r²SCAN+rVV10 run on Li2PbOsCl8 in P-1 finished: electron band mass = 11.00 m0